Computed values

| Crystal | Case | Method | Result |
|---|---|---|---|
| gaseous SiCl4 | - | PBE0-D3(BJ) | μD 0.00 D; E(HOMO) -9.56 eV; calculated ε_LUMO − ε_HOMO 8.68 eV; ZPE 19.2 kJ mol⁻¹; Sm° (T = 298 K) 332 J/(mol K) |
| gaseous BH3(NH3) | name: amminetrihydridoboron | ωB97M-V without VV10//ωB97X-D3(BJ) | magnitude of the dipole moment 5.32 D |
| gaseous InMe2(NiPr2) | name: (diisopropylamido)dimethylindium | ωB97M-V without VV10//ωB97X-D3(BJ) | magnitude of the dipole moment 0.27 D |
| gaseous SbH2(NCO) | - | PBE0-D3(BJ) | magnitude of the dipole moment 3.24 D; orbital energy of the HOMO -7.66 eV; calculated energy difference between the LUMO and the HOMO 6.11 eV; zero-point vibrational energy 70.3 kJ mol⁻¹; standard-state entropy at 298 K 319 J/(mol K); strongest infrared absorption peak, harmonic wavenumber 2343 cm-1 |
| isolated neutral O–Cu atom pair | μ < 0 if Cu is δ−, lowest-energy electronic solution found | scalar-relativistic r2SCAN | μ(R = 0.4 Å) -0.83 D; μ(R = 0.45 Å) -1.41 D; μ(R = 0.5 Å) -1.79 D; μ(R = 0.6 Å) -2.26 D; μ(R = 0.7 Å) -0.44 D; μ(R = 0.8 Å) -0.35 D |
| gaseous AlFI | name: fluoroiodoaluminium | ωB97M-V without VV10//ωB97X-D3(BJ) | magnitude of the dipole moment 1.69 D |
| isolated neutral Be–Si atom pair | μ < 0 if Si is δ−, lowest-energy electronic solution found | scalar-relativistic r2SCAN | μ(R = 1.2 Å) -0.53 D; μ(R = 1.3 Å) -1.07 D; μ(R = 1.4 Å) -1.46 D; μ(R = 1.5 Å) -1.70 D; μ(R = 1.6 Å) -1.85 D; μ(R = 1.8 Å) -1.99 D |
| an isolated pair of neutral Ga and Bi atoms | lowest electronic state found, positive if the Bi end is positive | scalar-relativistic r2SCAN | μ(R = 2.4 Å) -0.73 D |
| gaseous SiH3(NEtMe) | - | PBE0-D3(BJ) | magnitude of the dipole moment 1.12 D; orbital energy of the HOMO -6.36 eV; calculated energy difference between the LUMO and the HOMO 6.15 eV; zero-point vibrational energy 356.1 kJ mol⁻¹; standard-state entropy at 298 K 361 J/(mol K); strongest infrared absorption peak, harmonic wavenumber 971 cm-1 |
| an isolated pair of neutral Ne and Te atoms | lowest electronic state found, positive if the Te end is positive | scalar-relativistic r2SCAN | μ(R = 1.1 Å) -4.07 D; μ(R = 1.2 Å) -4.01 D; μ(R = 1.3 Å) -3.84 D; μ(R = 1.4 Å) -3.59 D; μ(R = 1.5 Å) -3.28 D; μ(R = 1.6 Å) -2.94 D |
| gaseous CoI(CO)2 | name: dicarbonyliodocobalt | ωB97M-V without VV10//ωB97X-D3(BJ) | magnitude of the dipole moment 4.48 D |
| gaseous SnH2Cl2 | name: dichlorodihydridotin | ωB97M-V without VV10//ωB97X-D3(BJ) | magnitude of the dipole moment 2.55 D |